First-principles data

Crystal & Method & Result \\
\hline
Pt(100)/trigonal La$_{2}$O$_{3}$(01-11), fit 4 & r2SCAN+rVV10 & shortest distance across 2.01 Å; interface dipole 1.97 eV \\
P63/mmc C(0001) on R-3c InF3(01-12), fit 2 & r2SCAN+rVV10 & shortest distance across 2.79 Å; interface dipole -0.583 eV \\
Fm-3m Co2FeAl(100) on Pm-3m BaSnO3(100) & r2SCAN+rVV10 & shortest distance across 1.97 Å; interface dipole 0.201 eV \\
RuAl(110)/B$_{6}$As(10-11) & r2SCAN+rVV10 & shortest distance across 2.31 Å; interface dipole -1.28 eV \\
Ti(0001)/LiI(100), fit 2 & r2SCAN+rVV10 & shortest distance across 2.80 Å; interface dipole 2.48 eV \\
Ti(0001)/Sb$_{2}$S$_{3}$(101) & r2SCAN+rVV10 & shortest distance across 2.33 Å; interface dipole -0.553 eV \\
Li$_{2}$S(110)/SrBi$_{2}$Ta$_{2}$O$_{9}$(100) & r2SCAN+rVV10 & shortest distance across 1.81 Å \\
TaO$_{2}$(100)/SnSe(100) (Pnma) & r2SCAN+rVV10 & shortest distance across 2.34 Å; interface dipole 1.21 eV \\